DFT results

| formula | symmetry | case | method | remark | result |
|---|---|---|---|---|---|
| a (100) superlattice of rutile TiO2 and SnO2 | - | 3 and 1 cation planes in turn, stress-free, space group P2, the ideal rutile cell's axes | PBEsol on r²SCAN+rVV10 geometries | not checked against measurements | mean O Born charge Z* parallel to a -2.77 e; mean oxygen dynamical effective charge along the b axis -2.84 e; Born effective charge along c averaged over all O ions -3.37 e |
| Si(111) with a full layer of F, one on each top Si atom | - | etch step (*Si)3Si• + BCl3(g) → (*Si)3SiCl + BCl2(g) (the dangling bond taking Cl from BCl3), 1.15 nm² slab cell | transition-state theory on HSE06-D3(BJ)//r²SCAN+rVV10 with a CCSD(T) cluster correction | this method missed its lab check on barriers; semilocal DFT tends to lower or remove radicals' barriers; the products lie above the transition state | base-10 logarithm of the forward rate per unoccupied site in s⁻¹, from the gas at 1 Torr, 25 °C -14.7; base-10 logarithm of the forward rate per unoccupied site in s⁻¹, from the gas at 1 Torr, 250 °C -7.3; base-10 logarithm of the forward rate per unoccupied site in s⁻¹, from the gas at 1 Torr, 600 °C -3.2; log10 of the unimolecular rate constant in s⁻¹ at 25 °C, adsorbed state to transition state -8.5; log10 of the unimolecular rate constant in s⁻¹ at 250 °C, adsorbed state to transition state 0.7; log10 of the unimolecular rate constant in s⁻¹ at 600 °C, adsorbed state to transition state 5.6 |
| CH* → C* + H* on Al/Ir-terminated IrAl(110) | - | - | r²SCAN+rVV10//rev-vdW-DF2 | the same calculation in rev-vdW-DF2 missed its lab check; the surface itself rearranges | transition-state energy relative to the adsorbed reactant 1.48 eV |
| cubic NiSi2 | Fm-3m | Si self-interstitial (Si_{i}) | DFT (PBEsol) | the same calculation in r2SCAN missed its lab check on diffusion in compounds; its lowest form is Si on Ni's site plus Ni interstitial; which defect holds an off-stoichiometry is unsure | Q (formation plus migration), stoichiometric crystal at 300 °C 4.14 eV |
| an isolated pair of neutral V and W atoms | - | lowest electronic state found, positive if the W end is positive | scalar-relativistic r²SCAN | - | dipole moment μ at an interatomic distance of 1.3 Å -2.87 D; dipole moment μ at an interatomic distance of 1.4 Å -2.79 D; dipole moment μ at an interatomic distance of 1.5 Å -2.67 D; dipole moment μ at an interatomic distance of 1.6 Å -2.54 D; dipole moment μ at an interatomic distance of 1.8 Å -1.84 D; dipole moment μ at an interatomic distance of 2 Å -1.66 D |
| diffusion of the pair of substitutional Cl and a vacancy on Ni sites along the Σ3 (111)[1-10] symmetric tilt grain boundary in CsCl-type NiAl | - | - | DFT (PBEsol) | not checked against measurements | defect segregation energy with respect to bulk NiAl (negative = bound) -2.18 eV |
| hydroxylated m-ZrO2(-111) with 4.5 × 10¹⁴ bridging OH/cm² | - | reaction O-[C3H9Si]* + Ru(EtCp)2 → O-Ru(EtCp)* + [C3H9Si]EtCp (Ru(EtCp)2 = bis(ethylcyclopentadienyl)ruthenium) at a full inhibitor layer of (dimethylamino)trimethylsilane (bound by SiMe3(NMe2) + H* → SiC3H9* + C2H7N; 3.0 per nm²), less one molecule per cell,, in-plane cell area 1.33 nm² | ωB97M-V//r²SCAN+rVV10 | not checked against measurements; from a constrained structure, not a true saddle | apparent barrier (transition state vs. separated reactants) 4.68 eV; Ea from the adsorbed state 5.96 eV |
| Pt(111) without adsorbates | - | one impact of a neutral 6.8 eV Xe atom, 45° off-normal incidence, aimed along a line 0.88 Å from one top-layer Pt atom and 1.29 Å from another, substrate temperature 0 K, depths relative to the highest substrate atom, negative above it | r²SCAN molecular dynamics | one trajectory, not a mean | projectile depth position (t = 1.3 fs) -4.24 Å; projectile depth position (t = 24 fs) -3.72 Å; projectile depth position (t = 44.4 fs) -3.26 Å; projectile depth position (t = 64.8 fs) -2.80 Å; projectile depth position (t = 85.8 fs) -2.35 Å; projectile depth position (t = 108.5 fs) -1.96 Å |
| CCHCH(C)O/Ir(111) | - | - | r²SCAN+rVV10//rev-vdW-DF2 | the same calculation in rev-vdW-DF2 missed its lab check | formation energy referenced to gas-phase CH4, H2O and H2 5.66 eV |
| gas-phase reaction ReCl5 → ReCl4 + Cl | - | - | CCSD(T)//PBE0-D3(BJ) | a ground state's spin is unsure | bond dissociation energy at 298 K (as an enthalpy) 253.7 kJ mol⁻¹ |
| an isolated pair of neutral Al and Hf atoms | - | lowest electronic state found | scalar-relativistic r²SCAN | - | HOMO eigenvalue at an interatomic distance of 1.2 Å -3.32 eV; HOMO eigenvalue at an interatomic distance of 1.3 Å -3.82 eV; HOMO eigenvalue at an interatomic distance of 1.4 Å -3.92 eV; HOMO eigenvalue at an interatomic distance of 1.5 Å -4.02 eV; HOMO eigenvalue at an interatomic distance of 1.6 Å -4.11 eV; HOMO eigenvalue at an interatomic distance of 1.8 Å -4.30 eV |
| clean Mo(110) single-crystal surface | - | ordered monolayer of the carboxylic acid C9H18O2 (R-COOH → RCOO* + ½ H2, R = octyl), areal density 4.09 nm⁻², 2-molecule supercell | BEEF-vdW on rev-vdW-DF2 geometries | this kind of calculation missed its lab check; such changes were mostly too negative; a carboxylate has bent over, and binds through its carbon too | overlayer-induced change in work function ΔW -0.64 eV |
| single Ni atom on suspended monolayer h-BN with a six-atom nanopore (one ring missing), 6 rim atoms each saturated by one H | - | - | rev-vdW-DF2 on r²SCAN+rVV10 geometries | not checked against measurements; the atom pulls one of the sheet's from its place; leaving the opening costs more | permeation barrier across the sheet, referenced to the landing site 0.57 eV |
| O_i in a-In-Ga-O (In:Ga = 1:1) | - | site that forms a peroxide in charge state 0, with one O bonded to Ga at 1.92 Å and In at 2.27 Å and the other to Ga at 1.91 and 2.05 Å | hybrid DFT (HSE06) | a learned potential made the glass; not checked against measurements, and a related check on crystals missed; one site in one model | (0/2-) charge transition level above the VBM 1.98 eV |
| intermediate of the gas-phase ligand exchange Mo(N(CH3)2)4 + SiH2Cl2 → Mo(N(CH3)2)3Cl + SiH2ClN(CH3)2 | - | 2S+1 = 1, bonds present: old and new, off-path structure | ωB97X-D3(BJ) | - | separation of the silicon and nitrogen atoms between which the reaction forms a bond 1.97 Å; Si–N Mayer BO (bond made in the reaction) 0.62 |
| a-In–Ga–Zn–O with cation ratio In:Ga:Zn = 2:1:2 | - | O atom (bonded to 1 In, 1 Ga and 2 Zn; 2.80 Å from the defect) at an O vacancy holding two H (charge +2; as one H on metal and a hydroxyl; the missing O was bonded to 2 In, 1 Ga and 1 Zn; nearest metals Zn at 1.9 Å, In at 2.2 Å, Ga at 2.4 Å, In at 2.6 Å and Zn at 3.2 Å) | DFT (r2SCAN) | such values missed their lab check; a learned potential made the glass | ¹⁷O quadrupolar coupling constant C_Q -1.78 MHz; η (EFG) 0.61 |